Computed values

BaMgO3Sr [Imm2] / DFT-PBEsol / formation energy -2.53 eV per atom
MgAgCdSn [F-43m] / DFT-PBE (remark: doubtful: it includes the strain energy of another functional's geometry) / formation energy 0.10 eV per atom